[DFT-r2SCAN] Th3Se4 (I-43d): crystallographic density Dx = 9.63 g/cc, energy of cohesion = 5.78 eV atom⁻¹, DOS(EF) = 0.734 per eV per atom
[r²SCAN+U+V (U and V by linear response)] MnCl2 (manganese dichloride) (Pnnm), element: Mn: highest r2SCAN+U+V on-site magnetic moment = 4.54 Bohr magnetons
[HSE06+D3] spinel zinc aluminum selenide: ΔEf = -0.97 eV atom⁻¹
[r²SCAN+rVV10] As2Se2S (R-3m): theoretical direct gap Eg^dir = 0.62 eV
[DFT-r2SCAN] UTa4C2N3 (P6_3mc): largest local moment = 1.79 Bohr magnetons, volume magnetization μ0M = 0.00 T, magnitude of the spin polarisation of the Fermi-level density of states = 0.0 %, energy gain of the FM state over the most stable alternative spin configuration = -13.5 meV per magnetic atom
[an independent-particle absorption spectrum (r²SCAN+rVV10, shifted to HSE06's gap)] Cs2Se2 (Pbam), gap: HSE06, wavelength: 480, thickness: 500: theoretical optical absorption edge minus bandgap = 0.40 eV, refractive index at 480 nm = 2.37, birefringence (λ = 480 nm) = 0.477
[r²SCAN+rVV10] Tl2AuAsSe4 (I-42m): volume per atom = 26.5 A^3/atom
[r²SCAN+U] Li2Fe3F8 (P-1): theoretical direct gap Eg^dir = 3.14 eV
[DFT-PBE] ZrCoSn (P-62m): bulk modulus K = 140 GPa
[DFT-PBEsol] Zn(OH)F (zinc hydroxide fluoride) (P3m1), compare: structure: GGA-PBEsol bandgap Eg = 2.83 eV; vs experimental value: Zn(OH)F (Pna21): optical gap = 3.6 eV (298 K, direct transition assumed in Tauc analysis, UV-Vis Tauc plot)
[DFT-PBE] ReMn2B6 (Cmcm): crystallographic density Dx = 8.07 g/cc, ΔE vs. competing phases = 29 meV per atom, energy of cohesion = 6.27 eV atom⁻¹, DOS(EF) = 0.25 per eV per atom
[DFT-r2SCAN] Co5Pd (R32): crystallographic density Dx = 9.64 g/cc, energy of cohesion = 4.55 eV atom⁻¹, DOS(EF) = 0.628 per eV per atom
[DFT-r2SCAN] FeTiO3 (ferrous titanate) (R3c): ΔEf = -2.52 eV atom⁻¹; vs experimental value: FeTiO3 (ilmenite, R-3): formation enthalpy = -297.9 kcal/mol (298 K)
[r²SCAN+rVV10] ScThS3 (Cmcm): volume per atom = 21.2 A^3/atom
[DD-r²SCANH with spin-orbit coupling] Sr3Sc2O5Cl2 (I4/mmm): theoretical bandgap energy = 7.19 eV
[DFT-HSE06] K2MnCl2F4 (I4/mmm): theoretical bandgap energy = 3.23 eV
[DFT-r2SCAN] LiCaVO4 (Imma): ΔEf = -2.81 eV atom⁻¹
[r²SCAN+rVV10] Se8IBr (P1): crystal lattice energy = 194.1 kJ mol⁻¹
[DFT-r2SCAN] GdAgTl6 (Fm-3m): magnetic moment per atom = 0.00 Bohr magnetons per atom
[r²SCAN+D4] P8S19 (R3), element: S: Vzz(S) = -25.40 10²¹ V/m², ηQ(S) = 0.65, quadrupole coupling of ³³S = 42.63 MHz, quadrupole resonance frequency of ³³S = 23.04 MHz
[DFT-HSE06] FeF4 (iron(IV) fluoride) (P-42_1m): band gap narrowing due to parallel spin alignment (HSE06) = 0.11 eV, HSE06 energy gap of the FM spin configuration = 3.43 eV
[DFT-PBE] SmAlO3 (Pnma), no spin (remark: 4f levels left out): theoretical bandgap energy = 4.83 eV
[DFT-r2SCAN] LaBeSi (I41md): bulk modulus K = 83 GPa
[r²SCAN+rVV10] PbPdPtO6 (R3): crystallographic density Dx = 9.23 g/cc, energy of cohesion = 4.09 eV atom⁻¹